{"formula": "La4CuPtO8", "sg": "Cmmm, No. 65", "xc": "DFT (PBEsol)", "mixing enthalpy with respect to I4/mmm La2CuO4 and I4/mmm La2PtO4 [meV atom⁻¹]": -18.95}